Relaxed structures from a DFT study of interstitial S at the ⟨100⟩ edge dislocation in W (Im-3m)

They can include metastable forms and reference structures, such as a clean host or a free molecule. Learned potentials proposed many of the starting structures, and made any amorphous part.

The defect in the dipole's cell (SW588), relaxed in PBEsol with the first 378 atoms held:
589
Lattice="33.445 0 0 0.0809 31.2054 2.2307 0 0 8.9226" pbc="T T T"
W 2.45 0.112 2.232
W 5.795 0.27 2.232
W 12.425 0.322 2.232
W 9.115 0.389 2.233
W 30.802 2.045 2.232
W 0.664 2.185 2.232
W 3.999 2.333 2.232
W 14.274 2.309 2.232
W 7.396 2.539 2.232
W 10.779 2.627 2.232
W 22.636 4.068 2.231
W 25.859 4.076 2.231
W 19.402 4.161 2.232
W 29.096 4.163 2.231
W 16.137 4.323 2.232
W 32.348 4.284 2.231
W 2.171 4.414 2.232
W 12.809 4.541 2.233
W 5.481 4.56 2.232
W 8.957 4.834 2.232
W 21.084 6.326 2.231
W 24.266 6.288 2.231
W 27.449 6.329 2.231
W 17.896 6.437 2.232
W 30.641 6.422 2.231
W 0.392 6.541 2.232
W 14.69 6.59 2.232
W 3.595 6.667 2.232
W 11.393 6.681 2.233
W 6.807 6.814 2.232
W 22.718 8.534 2.231
W 25.854 8.534 2.232
W 19.59 8.608 2.232
W 28.993 8.598 2.231
W 16.487 8.743 2.232
W 32.126 8.707 2.232
W 1.792 8.837 2.232
W 13.454 8.913 2.232
W 4.85 8.987 2.232
W 7.802 9.185 2.233
W 10.563 9.183 2.232
W 21.205 10.814 2.231
W 24.3 10.77 2.231
W 27.401 10.803 2.231
W 18.135 10.932 2.232
W 30.495 10.9 2.231
W 0.12 11.032 2.232
W 15.109 11.109 2.232
W 3.159 11.185 2.232
W 12.132 11.34 2.232
W 6.156 11.366 2.233
W 9.147 11.52 2.232
W 25.846 13.027 2.231
W 19.71 13.134 2.232
W 28.918 13.105 2.231
W 31.969 13.237 2.232
W 16.683 13.304 2.232
W 1.557 13.392 2.232
W 13.679 13.516 2.232
W 4.576 13.559 2.232
W 7.603 13.698 2.233
W 10.657 13.694 2.232
W 30.408 15.446 2.232
W 33.437 15.603 2.232
W 15.21 15.702 2.232
W 3.022 15.76 2.233
W 6.063 15.893 2.233
W 9.124 15.944 2.233
W 12.184 15.875 2.233
W 1.46 17.969 2.232
W 4.512 18.101 2.233
W 7.584 18.179 2.233
W 10.661 18.172 2.233
W 33.31 20.174 2.232
W 2.935 20.306 2.233
W 6.028 20.403 2.233
W 9.13 20.437 2.233
W 12.224 20.392 2.233
W 1.303 22.499 2.233
W 4.436 22.608 2.233
W 7.576 22.673 2.232
W 10.712 22.672 2.233
W 2.789 24.784 2.233
W 5.981 24.877 2.233
W 9.164 24.918 2.233
W 1.082 26.922 2.233
W 4.334 27.044 2.233
W 7.571 27.131 2.233
W 10.794 27.138 2.233
W 32.765 29.021 2.232
W 2.628 29.161 2.232
W 5.926 29.295 2.233
W 12.462 29.318 2.232
W 9.198 29.371 2.233
W 0.782 0.036 4.463
W 4.119 0.189 4.463
W 14.101 0.205 4.463
W 7.46 0.346 4.463
W 10.766 0.388 4.463
W 29.15 1.976 4.462
W 32.454 2.115 4.462
W 15.971 2.182 4.463
W 2.324 2.257 4.463
W 5.684 2.424 4.463
W 12.457 2.529 4.462
W 9.075 2.605 4.463
W 21.022 4.102 4.462
W 24.245 4.059 4.462
W 27.475 4.113 4.462
W 17.77 4.238 4.462
W 30.719 4.221 4.462
W 0.532 4.348 4.462
W 14.488 4.428 4.463
W 3.808 4.481 4.462
W 7.179 4.674 4.463
W 10.594 4.912 4.462
W 22.674 6.297 4.462
W 25.855 6.3 4.462
W 19.489 6.374 4.462
W 29.042 6.37 4.462
W 16.29 6.512 4.463
W 32.237 6.48 4.462
W 1.988 6.603 4.462
W 5.187 6.731 4.463
W 13.061 6.655 4.463
W 8.479 6.904 4.462
W 24.284 8.525 4.462
W 21.151 8.563 4.462
W 27.423 8.559 4.462
W 30.56 8.65 4.462
W 18.032 8.67 4.462
W 0.24 8.77 4.463
W 14.951 8.826 4.463
W 3.329 8.908 4.463
W 11.968 9.009 4.462
W 6.335 9.067 4.464
W 9.197 9.36 4.463
W 22.75 10.782 4.462
W 25.85 10.777 4.462
W 28.95 10.845 4.462
W 19.666 10.865 4.462
W 16.614 11.014 4.463
W 32.033 10.962 4.462
W 1.644 11.107 4.463
W 13.614 11.212 4.463
W 4.661 11.273 4.463
W 7.637 11.475 4.463
W 10.658 11.481 4.463
W 24.307 13.019 4.462
W 21.236 13.073 4.462
W 27.384 13.057 4.462
W 18.192 13.211 4.462
W 30.446 13.166 4.462
W 0.043 13.313 4.463
W 15.179 13.408 4.463
W 3.068 13.475 4.463
W 6.085 13.639 4.463
W 12.176 13.619 4.463
W 9.13 13.722 4.463
W 31.923 15.524 4.463
W 1.507 15.683 4.463
W 4.54 15.831 4.463
W 13.7 15.797 4.463
W 7.59 15.933 4.464
W 10.656 15.926 4.463
W 33.387 17.894 4.463
W 2.984 18.04 4.463
W 12.194 18.133 4.463
W 6.046 18.15 4.464
W 9.123 18.187 4.464
W 1.396 20.244 4.463
W 4.48 20.361 4.463
W 7.579 20.429 4.463
W 10.68 20.424 4.464
W 2.869 22.557 4.463
W 6.007 22.647 4.463
W 9.146 22.681 4.463
W 1.193 24.726 4.463
W 4.387 24.836 4.464
W 7.574 24.906 4.463
W 10.756 24.91 4.463
W 2.711 26.986 4.463
W 5.955 27.093 4.463
W 9.185 27.148 4.463
W 0.975 29.091 4.463
W 4.28 29.231 4.463
W 7.566 29.345 4.463
W 10.829 29.363 4.463
W 32.647 31.17 4.463
W 2.45 0.112 6.693
W 5.795 0.27 6.694
W 12.425 0.322 6.694
W 9.115 0.389 6.694
W 30.802 2.045 6.693
W 0.664 2.185 6.693
W 3.999 2.333 6.693
W 14.274 2.309 6.694
W 7.396 2.539 6.694
W 10.779 2.627 6.694
W 22.636 4.068 6.693
W 25.859 4.076 6.693
W 19.402 4.161 6.693
W 29.096 4.163 6.693
W 16.137 4.323 6.693
W 32.348 4.284 6.693
W 2.171 4.414 6.693
W 12.809 4.541 6.694
W 5.481 4.56 6.694
W 8.957 4.834 6.694
W 21.084 6.326 6.693
W 24.266 6.288 6.693
W 27.449 6.329 6.693
W 17.896 6.437 6.693
W 30.641 6.422 6.693
W 0.392 6.541 6.693
W 14.69 6.59 6.693
W 3.595 6.667 6.693
W 11.393 6.681 6.694
W 6.807 6.814 6.693
W 22.718 8.534 6.693
W 25.854 8.534 6.693
W 19.59 8.608 6.693
W 28.993 8.598 6.693
W 16.487 8.743 6.693
W 32.126 8.707 6.693
W 1.792 8.837 6.693
W 13.454 8.913 6.693
W 4.85 8.987 6.694
W 7.802 9.185 6.694
W 10.563 9.183 6.694
W 21.205 10.814 6.693
W 24.3 10.77 6.692
W 27.401 10.803 6.693
W 18.135 10.932 6.693
W 30.495 10.9 6.693
W 0.12 11.032 6.693
W 15.109 11.109 6.693
W 3.159 11.185 6.693
W 12.132 11.34 6.693
W 6.156 11.366 6.694
W 9.147 11.52 6.694
W 25.846 13.027 6.693
W 19.71 13.134 6.693
W 28.918 13.105 6.693
W 31.969 13.237 6.693
W 16.683 13.304 6.693
W 1.557 13.392 6.693
W 13.679 13.516 6.694
W 4.576 13.559 6.694
W 7.603 13.698 6.694
W 10.657 13.694 6.694
W 30.408 15.446 6.693
W 33.437 15.603 6.694
W 15.21 15.702 6.693
W 3.022 15.76 6.694
W 6.063 15.893 6.694
W 9.124 15.944 6.694
W 12.184 15.875 6.694
W 1.46 17.969 6.694
W 4.512 18.101 6.694
W 7.584 18.179 6.694
W 10.661 18.172 6.694
W 33.31 20.174 6.694
W 2.935 20.306 6.694
W 6.028 20.403 6.694
W 9.13 20.437 6.694
W 12.224 20.392 6.694
W 1.303 22.499 6.694
W 4.436 22.608 6.694
W 7.576 22.673 6.694
W 10.712 22.672 6.694
W 2.789 24.784 6.694
W 5.981 24.877 6.694
W 9.164 24.918 6.694
W 1.082 26.922 6.694
W 4.334 27.044 6.694
W 7.571 27.131 6.694
W 10.794 27.138 6.694
W 32.765 29.021 6.693
W 2.628 29.161 6.694
W 5.926 29.295 6.694
W 12.462 29.318 6.694
W 9.198 29.371 6.694
W 0.782 0.036 8.924
W 4.119 0.189 8.924
W 14.101 0.205 8.925
W 7.46 0.346 8.925
W 10.766 0.388 8.925
W 29.15 1.976 8.924
W 32.454 2.115 8.924
W 15.971 2.182 8.924
W 2.324 2.257 8.924
W 5.684 2.424 8.925
W 12.457 2.529 8.924
W 9.075 2.605 8.925
W 21.022 4.102 8.924
W 24.245 4.059 8.924
W 27.475 4.113 8.924
W 17.77 4.238 8.924
W 30.719 4.221 8.924
W 0.532 4.348 8.924
W 14.488 4.428 8.925
W 3.808 4.481 8.924
W 7.179 4.674 8.924
W 10.594 4.912 8.924
W 22.674 6.297 8.924
W 25.855 6.3 8.924
W 19.489 6.374 8.924
W 29.042 6.37 8.923
W 16.29 6.512 8.924
W 32.237 6.48 8.924
W 1.988 6.603 8.924
W 5.187 6.731 8.925
W 13.061 6.655 8.925
W 8.479 6.904 8.924
W 24.284 8.525 8.924
W 21.151 8.563 8.924
W 27.423 8.559 8.924
W 30.56 8.65 8.924
W 18.032 8.67 8.924
W 0.24 8.77 8.924
W 14.951 8.826 8.924
W 3.329 8.908 8.924
W 11.968 9.009 8.924
W 6.335 9.067 8.925
W 9.196 9.36 8.925
W 22.75 10.782 8.924
W 25.85 10.777 8.924
W 28.95 10.845 8.924
W 19.666 10.865 8.924
W 16.614 11.014 8.925
W 32.033 10.962 8.924
W 1.644 11.107 8.925
W 13.614 11.212 8.924
W 4.661 11.273 8.925
W 7.637 11.475 8.925
W 10.658 11.481 8.925
W 24.307 13.019 8.924
W 21.236 13.073 8.924
W 27.384 13.057 8.924
W 18.192 13.211 8.924
W 30.446 13.166 8.924
W 0.043 13.313 8.925
W 15.179 13.408 8.924
W 3.068 13.475 8.924
W 6.085 13.639 8.925
W 12.176 13.619 8.925
W 9.13 13.722 8.925
W 31.923 15.524 8.924
W 1.507 15.683 8.924
W 4.54 15.831 8.924
W 13.7 15.797 8.924
W 7.59 15.933 8.924
W 10.656 15.926 8.924
W 33.387 17.894 8.923
W 2.984 18.04 8.924
W 12.194 18.133 8.924
W 6.046 18.15 8.924
W 9.123 18.187 8.924
W 1.396 20.244 8.924
W 4.48 20.361 8.924
W 7.579 20.429 8.924
W 10.68 20.424 8.924
W 2.869 22.557 8.924
W 6.007 22.647 8.924
W 9.146 22.681 8.924
W 1.193 24.726 8.924
W 4.387 24.836 8.924
W 7.574 24.906 8.924
W 10.756 24.91 8.924
W 2.711 26.986 8.924
W 5.955 27.093 8.924
W 9.185 27.148 8.924
W 0.975 29.091 8.924
W 4.28 29.231 8.924
W 7.566 29.345 8.924
W 10.829 29.363 8.924
W 32.647 31.17 8.924
W 22.131 24.618 1.794
W 15.82 0.066 2.229
W 24.231 1.837 2.227
W 20.968 1.887 2.226
W 27.505 1.915 2.23
W 17.659 2.068 2.229
W 22.77 13.034 2.232
W 21.247 15.329 2.235
W 24.307 15.264 2.235
W 27.366 15.316 2.234
W 18.218 15.498 2.233
W 22.773 17.515 2.242
W 25.825 17.516 2.241
W 28.851 17.65 2.237
W 19.745 17.677 2.237
W 31.872 17.813 2.233
W 16.742 17.896 2.234
W 13.717 18.071 2.232
W 27.268 19.848 2.243
W 30.27 20.019 2.238
W 18.307 20.089 2.233
W 15.287 20.272 2.233
W 22.821 22.017 2.222
W 28.589 22.217 2.243
W 19.949 22.288 2.237
W 31.643 22.367 2.236
W 16.928 22.46 2.228
W 13.833 22.599 2.231
W 26.665 24.394 2.244
W 29.856 24.537 2.236
W 18.727 24.617 2.216
W 33.044 24.664 2.233
W 15.526 24.769 2.225
W 12.342 24.881 2.231
W 24.608 26.41 2.224
W 20.597 26.67 2.177
W 27.985 26.654 2.232
W 31.27 26.793 2.234
W 17.283 26.886 2.221
W 14.023 27.046 2.228
W 22.661 28.568 2.206
W 26.062 28.687 2.226
W 19.143 28.902 2.218
W 29.446 28.883 2.231
W 15.767 29.141 2.228
W 24.316 30.821 2.224
W 21.004 30.883 2.216
W 27.645 30.947 2.228
W 17.606 31.143 2.226
W 30.986 31.099 2.231
W 24.275 19.7 2.257
W 21.281 19.85 2.251
W 25.629 22.022 2.252
S 22.829 23.895 3.937
W 20.361 24.536 4.442
W 17.13 24.694 4.448
W 22.855 26.324 4.399
W 18.933 26.777 4.444
W 24.367 28.611 4.446
W 20.968 28.676 4.435
W 22.665 30.813 4.449
W 22.601 1.843 4.456
W 25.863 1.864 4.46
W 19.318 1.968 4.457
W 22.774 15.279 4.467
W 25.839 15.275 4.466
W 19.728 15.401 4.465
W 28.889 15.376 4.464
W 16.712 15.596 4.463
W 24.301 17.484 4.473
W 21.251 17.572 4.471
W 27.343 17.571 4.469
W 30.361 17.732 4.466
W 18.239 17.781 4.465
W 15.233 17.991 4.463
W 22.771 19.71 4.482
W 25.784 19.742 4.479
W 19.783 19.938 4.475
W 28.768 19.933 4.472
W 31.786 20.098 4.465
W 16.801 20.186 4.464
W 13.758 20.34 4.462
W 24.217 21.88 4.497
W 21.384 22.06 4.534
W 27.098 22.135 4.478
W 30.108 22.295 4.469
W 18.461 22.369 4.46
W 33.194 22.434 4.464
W 15.39 22.536 4.459
W 12.275 22.643 4.462
W 25.156 24.303 4.545
W 28.29 24.471 4.474
W 31.456 24.601 4.466
W 13.936 24.834 4.459
W 26.332 26.572 4.466
W 29.642 26.73 4.465
W 32.904 26.859 4.463
W 15.652 26.969 4.455
W 12.405 27.105 4.461
W 27.774 28.803 4.459
W 17.454 29.023 4.454
W 31.114 28.954 4.462
W 14.111 29.238 4.46
W 25.978 30.872 4.457
W 19.329 31 4.453
W 29.322 31.027 4.462
W 15.817 0.067 6.69
W 24.231 1.835 6.688
W 20.968 1.887 6.687
W 27.505 1.916 6.691
W 17.659 2.068 6.69
W 22.77 13.033 6.694
W 21.247 15.328 6.698
W 24.306 15.263 6.699
W 27.366 15.316 6.697
W 18.218 15.497 6.696
W 22.772 17.512 6.704
W 25.825 17.514 6.702
W 28.851 17.649 6.699
W 19.743 17.675 6.7
W 31.872 17.814 6.695
W 16.74 17.894 6.696
W 13.716 18.07 6.693
W 24.28 19.691 6.708
W 21.279 19.836 6.708
W 27.27 19.847 6.706
W 30.271 20.019 6.698
W 18.304 20.083 6.702
W 15.286 20.271 6.693
W 25.628 22.027 6.725
W 28.588 22.215 6.706
W 19.94 22.277 6.712
W 31.643 22.366 6.698
W 16.926 22.458 6.689
W 13.833 22.598 6.691
W 26.681 24.392 6.715
W 29.857 24.536 6.701
W 18.71 24.613 6.66
W 33.044 24.664 6.695
W 15.523 24.769 6.686
W 12.342 24.881 6.691
W 24.53 26.392 6.66
W 20.613 26.665 6.659
W 27.987 26.657 6.698
W 31.271 26.793 6.695
W 17.28 26.884 6.677
W 14.023 27.047 6.689
W 22.656 28.566 6.664
W 26.052 28.68 6.684
W 19.153 28.898 6.675
W 29.447 28.884 6.694
W 15.767 29.141 6.686
W 24.317 30.821 6.68
W 21.006 30.881 6.682
W 27.642 30.944 6.692
W 17.608 31.143 6.686
W 30.986 31.099 6.694
W 22.844 21.985 6.764
W 22.025 24.504 6.793
W 20.301 24.557 8.85
W 22.6 1.842 8.918
W 25.863 1.865 8.92
W 19.318 1.967 8.919
W 22.775 15.281 8.929
W 25.839 15.276 8.928
W 19.729 15.404 8.927
W 28.889 15.376 8.926
W 16.713 15.599 8.925
W 24.297 17.494 8.935
W 21.252 17.584 8.933
W 27.341 17.573 8.931
W 30.36 17.732 8.927
W 18.245 17.79 8.928
W 15.233 17.992 8.925
W 22.767 19.737 8.945
W 25.781 19.746 8.941
W 28.766 19.935 8.933
W 19.801 19.976 8.933
W 31.786 20.098 8.927
W 16.802 20.186 8.927
W 13.759 20.341 8.924
W 27.097 22.146 8.94
W 21.41 22.175 8.935
W 30.108 22.295 8.931
W 18.442 22.371 8.922
W 33.194 22.434 8.925
W 15.382 22.535 8.922
W 12.273 22.644 8.923
W 24.986 24.332 8.934
W 28.27 24.475 8.938
W 31.454 24.601 8.927
W 17.111 24.695 8.915
W 13.931 24.835 8.919
W 22.866 26.312 8.865
W 26.288 26.547 8.913
W 29.64 26.73 8.927
W 18.908 26.793 8.895
W 32.905 26.858 8.925
W 15.65 26.972 8.917
W 12.405 27.106 8.922
W 24.382 28.627 8.908
W 20.972 28.676 8.902
W 27.767 28.794 8.921
W 17.446 29.032 8.913
W 31.114 28.953 8.924
W 14.109 29.239 8.922
W 22.665 30.815 8.909
W 25.977 30.87 8.917
W 19.327 31.001 8.913
W 29.318 31.025 8.922
W 24.219 21.89 8.961
